{"compound": "Ta adatom at a close-packed Cu(100) step", "method": "transition-state theory on PBEsol with r2SCAN+rVV10's prefactor", "remark": "the same calculation in r2SCAN+rVV10 missed its lab check on barriers; the adatom is metastable, as it's lower once it enters or rearranges the surface; functionals disagree on its spin; the prefactor is assumed, and may be tenfold off", "exchange-mediated step-descent rate per path, 25 °C [s⁻¹]": 2.4e+08, "exchange-mediated step-descent rate per path, 100 °C [s⁻¹]": 1.5e+09, "exchange-mediated step-descent rate per path, 250 °C [s⁻¹]": 1.2e+10, "exchange-mediated step-descent rate per path, 400 °C [s⁻¹]": 3.8e+10}
{"compound": "isolated Cu adatom at the B-type step (triangular microfacet) on Pd(111)", "method": "transition-state theory on r2SCAN+rVV10 with PBEsol's prefactor", "remark": "this method missed its lab check on barriers; the slab's magnetism may be an artefact; the prefactor is assumed, and may be tenfold off", "exchange-mediated step-descent rate per path, 25 °C [s⁻¹]": 2.5e+07, "exchange-mediated step-descent rate per path, 100 °C [s⁻¹]": 2.5e+08, "exchange-mediated step-descent rate per path, 250 °C [s⁻¹]": 3.4e+09, "exchange-mediated step-descent rate per path, 400 °C [s⁻¹]": 1.4e+10}
{"compound": "single Fe adatom at an A step (with a square microfacet) of Ru(0001)", "method": "transition-state theory on PBEsol", "remark": "the same calculation in r2SCAN+rVV10 missed its lab check on barriers; the prefactor is assumed, and may be tenfold off", "exchange-mediated step-descent rate per path, 25 °C [s⁻¹]": 49, "exchange-mediated step-descent rate per path, 100 °C [s⁻¹]": 7200, "exchange-mediated step-descent rate per path, 250 °C [s⁻¹]": 2.1e+06, "exchange-mediated step-descent rate per path, 400 °C [s⁻¹]": 5e+07}
{"compound": "isolated Ag adatom at the B-type step (triangular microfacet) on Ti(0001)", "method": "transition-state theory on PBEsol", "remark": "the same calculation in r2SCAN+rVV10 missed its lab check on barriers; the prefactor is assumed, and may be tenfold off", "exchange-mediated step-descent rate per path, 25 °C [s⁻¹]": 5.3e+06, "exchange-mediated step-descent rate per path, 100 °C [s⁻¹]": 6.6e+07, "exchange-mediated step-descent rate per path, 250 °C [s⁻¹]": 1.2e+09, "exchange-mediated step-descent rate per path, 400 °C [s⁻¹]": 5.7e+09}
{"compound": "a single Rh adatom at a B step (with a triangular microfacet) of Hf(0001)", "method": "transition-state theory on PBEsol", "remark": "the same calculation in r2SCAN+rVV10 missed its lab check on barriers; the prefactor is assumed, and may be tenfold off", "exchange-mediated step-descent rate per path, 25 °C [s⁻¹]": 1100, "exchange-mediated step-descent rate per path, 100 °C [s⁻¹]": 85000, "exchange-mediated step-descent rate per path, 250 °C [s⁻¹]": 1.2e+07, "exchange-mediated step-descent rate per path, 400 °C [s⁻¹]": 1.9e+08}
{"compound": "a single Rh adatom at an A step (with a square microfacet) of Ni(111)", "method": "transition-state theory on r2SCAN+rVV10 with RPBE's prefactor", "remark": "this method missed its lab check on barriers; the prefactor is assumed, and may be tenfold off; only a scale, as the barrier is under 3 kT", "exchange-mediated step-descent rate per path, 250 °C [s⁻¹]": 1.1e+11, "exchange-mediated step-descent rate per path, 400 °C [s⁻¹]": 2e+11}
{"compound": "Al adatom at a close-packed Ir(100) step", "method": "transition-state theory on PBEsol with r2SCAN+rVV10's prefactor", "remark": "the same calculation in r2SCAN+rVV10 missed its lab check on barriers; the prefactor is assumed, and may be tenfold off", "exchange-mediated step-descent rate per path, 25 °C [s⁻¹]": 1.2e-17, "exchange-mediated step-descent rate per path, 100 °C [s⁻¹]": 1.2e-11, "exchange-mediated step-descent rate per path, 250 °C [s⁻¹]": 8e-05, "exchange-mediated step-descent rate per path, 400 °C [s⁻¹]": 0.49}
{"compound": "isolated Cr adatom at the B-type step (triangular microfacet) on Rh(111)", "method": "transition-state theory on r2SCAN+rVV10 with PBEsol's prefactor", "remark": "this method missed its lab check on barriers; the slab's magnetism may be an artefact; the prefactor is assumed, and may be tenfold off", "exchange-mediated step-descent rate per path, 25 °C [s⁻¹]": 97000, "exchange-mediated step-descent rate per path, 100 °C [s⁻¹]": 3e+06, "exchange-mediated step-descent rate per path, 250 °C [s⁻¹]": 1.5e+08, "exchange-mediated step-descent rate per path, 400 °C [s⁻¹]": 1.3e+09}
{"compound": "isolated Rh adatom at the B-type step (triangular microfacet) on Au(111)", "method": "transition-state theory on r2SCAN+rVV10", "remark": "this method missed its lab check on barriers; the adatom is metastable, as it's lower once it enters or rearranges the surface; functionals disagree on its spin; the prefactor is assumed, and may be tenfold off; only a scale, as the barrier is under 3 kT", "exchange-mediated step-descent rate per path, 25 °C [s⁻¹]": 1.8e+11, "exchange-mediated step-descent rate per path, 100 °C [s⁻¹]": 2.9e+11, "exchange-mediated step-descent rate per path, 250 °C [s⁻¹]": 5.1e+11, "exchange-mediated step-descent rate per path, 400 °C [s⁻¹]": 6.8e+11}
{"compound": "W adatom at a close-packed Pt(100) step", "method": "transition-state theory on PBEsol with r2SCAN+rVV10's prefactor", "remark": "the same calculation in r2SCAN+rVV10 missed its lab check on barriers; the adatom is metastable, as it's lower once it enters or rearranges the surface; the prefactor is assumed, and may be tenfold off", "exchange-mediated step-descent rate per path, 25 °C [s⁻¹]": 2.6e+10, "exchange-mediated step-descent rate per path, 100 °C [s⁻¹]": 6.9e+10}
{"compound": "single Co adatom at an A step (with a square microfacet) of Zr(0001)", "method": "transition-state theory on PBEsol", "remark": "the same calculation in r2SCAN+rVV10 missed its lab check on barriers; functionals disagree on its spin; the prefactor is assumed, and may be tenfold off", "exchange-mediated step-descent rate per path, 25 °C [s⁻¹]": 1.6e+07, "exchange-mediated step-descent rate per path, 100 °C [s⁻¹]": 1.9e+08, "exchange-mediated step-descent rate per path, 250 °C [s⁻¹]": 3.1e+09, "exchange-mediated step-descent rate per path, 400 °C [s⁻¹]": 1.5e+10}
{"compound": "Co adatom at a close-packed Mo(110) step", "method": "transition-state theory on r2SCAN+rVV10", "remark": "this method missed its lab check on barriers; the search for paths was incomplete; a saddle lies slightly off the traced path; functionals disagree on its spin; the slab's magnetism may be an artefact; the prefactor is assumed, and may be tenfold off", "exchange-mediated step-descent rate per path, 25 °C [s⁻¹]": 0.00094, "exchange-mediated step-descent rate per path, 100 °C [s⁻¹]": 1.2, "exchange-mediated step-descent rate per path, 250 °C [s⁻¹]": 4000, "exchange-mediated step-descent rate per path, 400 °C [s⁻¹]": 370000}
{"compound": "single Zr adatom at an A step (with a square microfacet) of Re(0001)", "method": "transition-state theory on RPBE with r2SCAN+rVV10's prefactor", "remark": "the same calculation in r2SCAN+rVV10 missed its lab check on barriers; the prefactor is assumed, and may be tenfold off", "exchange-mediated step-descent rate per path, 25 °C [s⁻¹]": 0.088, "exchange-mediated step-descent rate per path, 100 °C [s⁻¹]": 43, "exchange-mediated step-descent rate per path, 250 °C [s⁻¹]": 49000, "exchange-mediated step-descent rate per path, 400 °C [s⁻¹]": 2.4e+06}
{"compound": "lone aluminum adatom at an A step on Al(111) whose edge has magnesium in every second site", "method": "transition-state theory on RPBE with r2SCAN+rVV10's prefactor", "remark": "the same calculation in r2SCAN+rVV10 missed its lab check on barriers; the adatom is metastable, as it's lower once it enters or rearranges the surface; the added element's arrangement is assumed; the prefactor is assumed, and may be tenfold off; only a scale, as the barrier is under 3 kT", "exchange-mediated step-descent rate per path, 250 °C [s⁻¹]": 3.1e+11, "exchange-mediated step-descent rate per path, 400 °C [s⁻¹]": 5.4e+11}
{"compound": "a single Bi adatom at a close-packed step of Nb(110)", "method": "transition-state theory on r2SCAN+rVV10 with PBEsol's prefactor", "remark": "this method missed its lab check on barriers; the program warned about an electronic state; the slab's magnetism may be an artefact; the prefactor is assumed, and may be tenfold off", "exchange-mediated step-descent rate per path, 25 °C [s⁻¹]": 2.4, "exchange-mediated step-descent rate per path, 100 °C [s⁻¹]": 540, "exchange-mediated step-descent rate per path, 250 °C [s⁻¹]": 250000, "exchange-mediated step-descent rate per path, 400 °C [s⁻¹]": 7.7e+06}